First-principles data

r²SCAN run on Cu1 In8 Sc2 (space group P4/mmm) finished: 3d-projected electron count per Sc site in the occupied bands = 2.0, occupied Sc 3d band center relative to the Fermi level = -1.85 eV, 3d-projected electron count per Cu site in the occupied bands = 9.7, occupied Cu 3d band center relative to the Fermi level = -3.80 eV, 5s-projected electron count per In site in the occupied bands = 1.1, occupied In 5s band center relative to the Fermi level = -5.78 eV
r2SCAN+rVV10 run on C30H35N3O4 (space group P1) finished: 2p-projected electron count per N site in the occupied bands = 3.5, DOS-weighted average of E − E_VBM over occupied N 2p states = -4.88 eV
r2SCAN+rVV10 run on As1 Bi1 O1 Sr4 (space group I4mm) finished: 6s-projected electron count per Bi site in the occupied bands = 1.8, DOS-weighted average of E − E_VBM over occupied Bi 6s states = -9.65 eV, 6p-projected electron count per Bi site in the occupied bands = 5.0, DOS-weighted average of E − E_VBM over occupied Bi 6p states = -1.09 eV, 4s-projected electron count per As site in the occupied bands = 1.8, DOS-weighted average of E − E_VBM over occupied As 4s states = -9.20 eV
r²SCAN run on Cu2In2O5 (space group Pna21) finished: 3d-projected electron count per Cu site in the occupied bands = 9.2, DOS-weighted average of E − E_VBM over occupied Cu 3d states = -2.29 eV, 5s-projected electron count per In site in the occupied bands = 0.6, DOS-weighted average of E − E_VBM over occupied In 5s states = -5.85 eV, 5p-projected electron count per In site in the occupied bands = 0.7, DOS-weighted average of E − E_VBM over occupied In 5p states = -4.32 eV
r²SCAN run on In2 La2 Sr1 (space group P4/mbm) finished: 5p-projected electron count per In site in the occupied bands = 2.5, occupied In 5p band center relative to the Fermi level = -1.01 eV
r²SCAN run on Al4 Fe1 Ir3 (space group P4/mmm) finished: 3d-projected electron count per Fe site in the occupied bands = 7.2, occupied Fe 3d band center relative to the Fermi level = -1.18 eV, 5d-projected electron count per Ir site in the occupied bands = 8.2, occupied Ir 5d band center relative to the Fermi level = -3.60 eV, 3p-projected electron count per Al site in the occupied bands = 2.2, occupied Al 3p band center relative to the Fermi level = -4.79 eV
r²SCAN run on La3Pd3Ag (space group C2/m) finished: 4d-projected electron count per Ag site in the occupied bands = 9.8, occupied Ag 4d band center relative to the Fermi level = -5.11 eV
r2SCAN+rVV10 run on Ge1 Na1 Se3 V1 (space group P2_1/m) finished: 4s-projected electron count per Ge site in the occupied bands = 1.7, DOS-weighted average of E − E_VBM over occupied Ge 4s states = -7.51 eV, 4p-projected electron count per Ge site in the occupied bands = 2.2, 3d-projected electron count per V site in the occupied bands = 3.7, DOS-weighted average of E − E_VBM over occupied V 3d states = -2.00 eV, 4p-projected electron count per Se site in the occupied bands = 4.7
r²SCAN run on Ag1 Cu6 Zn12 (space group R-3) finished: 3d-projected electron count per Cu site in the occupied bands = 9.8, occupied Cu 3d band center relative to the Fermi level = -3.48 eV, 4d-projected electron count per Ag site in the occupied bands = 9.8, occupied Ag 4d band center relative to the Fermi level = -5.91 eV, 3d-projected electron count per Zn site in the occupied bands = 10, occupied Zn 3d band center relative to the Fermi level = -7.97 eV
r²SCAN run on Ba4MgSi2N6 (space group Fddd) finished: 5p-projected electron count per Ba site in the occupied bands = 5.9, DOS-weighted average of E − E_VBM over occupied Ba 5p states = -12.30 eV, 3p-projected electron count per Si site in the occupied bands = 1.2, DOS-weighted average of E − E_VBM over occupied Si 3p states = -3.61 eV, 2p-projected electron count per N site in the occupied bands = 4.7, DOS-weighted average of E − E_VBM over occupied N 2p states = -1.93 eV
r2SCAN+rVV10 run on In1 Na1 Se1 Te1 (space group Cc) finished: 5s-projected electron count per In site in the occupied bands = 1.0, DOS-weighted average of E − E_VBM over occupied In 5s states = -5.65 eV, 5p-projected electron count per In site in the occupied bands = 1.7, 5s-projected electron count per Te site in the occupied bands = 1.7, DOS-weighted average of E − E_VBM over occupied Te 5s states = -10.18 eV, 5p-projected electron count per Te site in the occupied bands = 4.6
r²SCAN run on As2 S3 Sb1 Sc6 (space group C2/m) finished: 3d-projected electron count per Sc site in the occupied bands = 1.9, occupied Sc 3d band center relative to the Fermi level = -3.27 eV, 5s-projected electron count per Sb site in the occupied bands = 1.5, occupied Sb 5s band center relative to the Fermi level = -10.04 eV, 5p-projected electron count per Sb site in the occupied bands = 4.0, occupied Sb 5p band center relative to the Fermi level = -2.97 eV